Computed values

Formula  Symmetry  Case  Method  Remark  Result
InGaZnO4 with an amorphous structure  -  In atom (neighbours O at 2.12, 2.14, 2.21 and 2.31 Å; H at 1.80 Å; nearest metal In at 3.14 Å; 1.8 Å from the defect) at an O vacancy holding one H (charge -1; as H on metal; the missing O was bonded to 2 In and 2 Zn; nearest metals In at 2.0 Å, Zn at 2.0 Å, In at 2.5 Å, Zn at 2.8 Å and Ga at 3.6 Å)  LAK on r2SCAN geometries  such values missed their lab check, which had only other elements; a learned potential made the glass; it may ionize in a larger cell; metals trap two of the electrons, and in HSE06 such forms are almost never as stable as charge +1  ¹¹⁵In quadrupolar coupling constant C_Q -298 MHz; ηQ 0.82
a-SiO2 (4.1 OH/nm²)  -  reaction O-H* + Si2H6 → O-SiH2(SiH3)* + H2 (first ligand exchange), 1.45 nm² supercell  HSE06-D3(BJ)//r2SCAN+rVV10  one patch of a glass that a learned potential made  vacuum-aligned lowest empty level of the slab after reaction and purge of any gaseous product -1.70 eV
substrate-free HfO2 film with a thickness of 8 cation layers, cut parallel to the (011) plane of the polar Pca21 crystal  -  polar axis ∥ c, biaxial strain ε = +3%, uncapped, P+ and P− faces as in the as-cut film  r2SCAN+rVV10  not checked against measurements; the film left that phase as it relaxed, and what it became depends on the search  layer-resolved ECoN, cation layer 1 from the positive (P+) polar surface 5.4; layer-resolved ECoN, cation layer 2 from the positive (P+) polar surface 6.2; layer-resolved ECoN, cation layer 3 from the positive (P+) polar surface 5.9; layer-resolved ECoN, cation layer 4 from the positive (P+) polar surface 6.0; layer-resolved ECoN, cation layer 5 from the positive (P+) polar surface 6.0; layer-resolved ECoN, cation layer 6 from the positive (P+) polar surface 5.9
Cl in place of one Ru atom 2.3 Å below the Ru(10-11) surface  -  -  r2SCAN+rVV10 on rescaled rev-vdW-DF2 geometries  the same calculation in rev-vdW-DF2 missed its lab check on pure metals  substitution energy of Cl for Ru (Cl referenced to gas-phase HCl minus ½ H2, Ru to solid Ru) 4.78 eV; segregation energy E_seg with respect to the same type of site at a depth of 4.4 Å (negative if this site is favoured) 0.19 eV
Mo  Im-3m, #229  [211] tensile deformation with full transverse and shear relaxation  r2SCAN meta-GGA  -  volume change at 1% tensile strain 0.4 %; volume change at 2.5% tensile strain 0.9 %; volume change at 5% tensile strain 1.9 %; volume change at 7.5% tensile strain 2.9 %; volume change at 10% tensile strain 3.8 %; volume change at 12.5% tensile strain 4.7 %
H/Si(100)-(2×1) (1 ML, one H per dimer atom)  -  C atom (in C4H12NSi; bonded to 2 H, N and C; one of 2 alike) of the adsorbed product of the step Si-H* + SiH2(NEt2)2 → Si-SiH2(NEt2)* + HNEt2, surface coverage 0.85 nm⁻²  PBEsol ΔSCF on r2SCAN+rVV10 geometries  not checked against measurements; the product may have lower forms  core-level C 1s binding-energy shift (relative to C bonded to 2 H, N and C in gaseous SiH2(NEt2)2) -0.69 eV